Compound & Space group & Functional & Remark & Result \\
\hline
MgBe4Se2S3 & P3m1 & HSE06 & - & calculated minimum direct energy gap 4.08 eV \\
CsCaSb & P4/nmm & HSE06 & - & calculated minimum direct energy gap 2.52 eV \\
rhombohedral B9 Cr2 P13 & R3m, No. 160 & HSE06 & - & calculated minimum direct energy gap 0.83 eV; ρ 3.44 g cm⁻³ \\
CsDySeS & P63mc & HSE06 & 4f levels left out & calculated minimum direct energy gap 3.46 eV; calculated fundamental gap including spin–orbit effects 2.61 eV \\